First-principles data

MACE-MPA-0 (machine-learned potential) run on BaCu2Se2 (#139), biaxially strained by -0.5% in the (001) plane finished: strain-induced change in total energy = 0.269 meV per atom, mean biaxial stress (tension positive) = -0.386 GPa
PET-OMAD-S (machine-learned potential) run on NaYSe2 (#166), biaxially strained by -0.8% in the (0001) plane finished: strain-induced change in total energy = 0.959 meV per atom, mean biaxial stress (tension positive) = -0.766 GPa
CHGNet 0.3.0 (machine-learned potential) run on antifluorite Mg2Si, -0.75% uniaxial strain parallel to [110] finished: strain-induced change in total energy = 0.078 meV per atom, uniaxial stress σ (positive in tension) = -0.151 GPa
Tersoff (force field) run on ZnO (#216), -1% uniaxial strain parallel to [001] finished: strain-induced change in total energy = 0.337 meV per atom, uniaxial stress σ (positive in tension) = -0.855 GPa
non-SCC DFTB (tight binding) run on low quartz (SiO2), biaxially strained by +2.4% in the (0001) plane finished: strain-induced change in total energy = 3.165 meV per atom, mean biaxial stress (tension positive) = 1.651 GPa
PBEsol run on bct In, +2% uniaxial strain parallel to [100] (remark: doubtful) finished: strain-induced change in total energy = -0.421 meV per atom
rigid-ion Morse (force field) run on α-Li2O, biaxially strained by +1.2% in the (111) plane finished: strain-induced change in total energy = 1.682 meV per atom, mean biaxial stress (tension positive) = 2.676 GPa
r2SCAN run on NaNCO (#160), biaxially strained by +1% in the (11-20) plane finished: strain-induced change in total energy = 0.649 meV per atom, mean biaxial stress (tension positive) = 0.806 GPa
PET-MAD-S 1.6 (machine-learned potential) run on rock-salt PbSe, biaxially strained by -0.5% in the (111) plane finished: strain-induced change in total energy = 0.225 meV per atom, mean biaxial stress (tension positive) = -0.262 GPa
PET-MAD-S 1.6 (machine-learned potential) run on TiMoN2 (#44), biaxially strained by -0.8% in the (001) plane finished: strain-induced change in total energy = 2.460 meV per atom, mean biaxial stress (tension positive) = -5.042 GPa
rigid-ion Morse (force field) run on rock-salt MgO, shear strain of +2.25% between the [001] and [110] directions finished: strain-induced change in total energy = 1.583 meV per atom, τ = 2.366 GPa
MS2 run on GaBAs2 (#115), biaxially strained by +1% in the (001) plane finished: strain-induced change in total energy = 1.931 meV per atom, mean biaxial stress (tension positive) = 2.453 GPa
PBEsol run on Al (#225), biaxially strained by +1% in the (110) plane (remark: doubtful: the k-mesh, or the interpolation on it, may be too coarse) finished: strain-induced change in total energy = 1.228 meV per atom, mean biaxial stress (tension positive) = 1.548 GPa
PET-OMat-S (machine-learned potential) run on rock-salt PbTe (Fm-3m), +2.25% biaxial strain in the (001) plane, other dimensions held finished: strain-induced change in total energy = 10.67 meV per atom, mean biaxial stress (tension positive) = 2.004 GPa
PET-MAD-S 1.6 (machine-learned potential) run on fluorite-type LaH2 (#225), biaxially strained by +0.5% in the (001) plane finished: strain-induced change in total energy = 0.180 meV per atom, mean biaxial stress (tension positive) = 0.422 GPa
WC run on rock-salt NaF, biaxially strained by -0.5% in the (001) plane finished: strain-induced change in total energy = 0.128 meV per atom, mean biaxial stress (tension positive) = -0.615 GPa
PET-OMat-S (machine-learned potential) run on B2 MgAu (Pm-3m), -0.8% uniaxial strain along [001] finished: strain-induced change in total energy = 0.183 meV per atom, uniaxial stress σ (positive in tension) = -0.412 GPa
PBEsol run on half-Heusler ScNiSb (#216), biaxially strained by +1.5% in the (001) plane finished: strain-induced change in total energy = 5.845 meV per atom, mean biaxial stress (tension positive) = 3.430 GPa
PET-OMAD-S (machine-learned potential) run on zinc-blende BeS, uniaxial ε_[110] = +1%, ε⊥ = 0 finished: strain-induced change in total energy = 0.793 meV per atom, uniaxial stress σ (positive in tension) = 1.798 GPa
PBEsol run on ordered Mg0.5Zn0.5O (#123), +2.4% (110) biaxial strain, out-of-plane dimension fixed finished: strain-induced change in total energy = 12.16 meV per atom, mean biaxial stress (tension positive) = 8.215 GPa
WC run on TiSiC2 (#160), biaxially strained by +1% in the (0001) plane finished: strain-induced change in total energy = 2.751 meV per atom, mean biaxial stress (tension positive) = 3.882 GPa
PBE+D3 run on wurtzite AlN, +1.5% uniaxial strain parallel to [11-20] finished: strain-induced change in total energy = 2.337 meV per atom, uniaxial stress σ (positive in tension) = 4.729 GPa
PBEsol run on zinc-blende AlAs (F-43m), +1% uniaxial strain along [111], other dimensions held finished: strain-induced change in total energy = 0.976 meV per atom, uniaxial stress σ (positive in tension) = 1.380 GPa
PBE+D3(BJ) run on T2-MgAl2C2 (#164), biaxially strained by +0.8% in the (11-20) plane finished: strain-induced change in total energy = 1.261 meV per atom, mean biaxial stress (tension positive) = 2.431 GPa